Computed values

r2SCAN+rVV10 run on Ru(0001)/1L MoSi2N4 junction finished: work of adhesion W_adh for rigid separation = 0.503 J/m², sheet-to-surface distance = 3.10 Å, work function Φ of the contact = 5.00 eV, vacuum level shift on adding the 2D layer = -1.18 eV
r2SCAN+rVV10 run on film of CoS2(100) on YSe(100) finished: work of separation = 1.83 J/m², shortest interfacial contact distance = 2.59 Å, work function difference (film minus the substrate) = 2.35 eV
r2SCAN+rVV10 run on film of TiH2(112) on Ba2PCl(10-14), fit 2 finished: shortest interfacial contact distance = 2.56 Å, interface dipole = 1.39 eV
r2SCAN with HSE06's edges run on Ti2C (space group Fd-3m) finished: n-type Schottky barrier height on GaN(10−10) (r2SCAN with HSE06 band edges) = 1.19 eV, Schottky barrier height for holes φ_Bp at the GaN(10−10) contact, calculated with r2SCAN and HSE06 band-edge positions = 2.00 eV
r2SCAN with HSE06 band edges run on HfGe–Ge(001) interface finished: φ_Bn = 0.322 eV, φ_Bp = 0.330 eV
r2SCAN+rVV10 run on film of Sn(110) on LaMg3(110), fit 2 finished: work of separation = 2.06 J/m², shortest interfacial contact distance = 2.97 Å, work function difference (film minus the substrate) = 0.824 eV
a dielectric-dependent hybrid with spin–orbit coupling run on YGaO3/CaTiO3 heterostructure, strained to YGaO3 (001) (remark: this method failed a lab check: barrier for electrons) finished: CBO (second layer − the first layer) = -2.25 eV
r2SCAN+rVV10 with HSE06 band edges run on CeO2(111)/MgSe(100) heterojunction finished: VBO (film − the substrate) = -2.41 eV, CBO (film − the substrate) = -1.47 eV
r2SCAN+rVV10 run on film of BaS(100) on FeGa3(001) finished: work of separation = 0.961 J/m², shortest interfacial contact distance = 2.45 Å, interface dipole = -1.84 eV
HSE06 with spin-orbit coupling where it matters, over all directions run on Ga2Sr3O6 (space group I4/mmm) finished: electron effective mass m* = 0.41 m_e
r2SCAN+rVV10 with HSE06 band edges run on Ta(100)/1L GaSe junction (remark: the sheet didn't stay whole; this method failed a lab check: a barrier's change between two contacts, against spectra) finished: φ_Bn = 1.88 eV, φ_Bp = 1.11 eV
HSE06 with spin–orbit coupling run on In0.0625Al0.5Ga0.4375As/AlAs on GaAs(001) finished: CBO (second layer − the first layer) = -0.252 eV, VBO (first layer − the second layer) = 0.322 eV, theoretical energy gap of the first layer = 1.90 eV, theoretical energy gap of the second layer = 1.97 eV